According to rev-vdW-DF2, HF adsorbed on Al-terminated RuAl(100) precovered with 14.9 F per nm² (1.07 nm² cell) (remark: this method missed its lab check on clean surfaces; the surface itself rearranges; an adsorbed state may be short-lived) has a coverage-induced change in adsorption energy from the clean surface (positive if weaker) of 0.00 eV.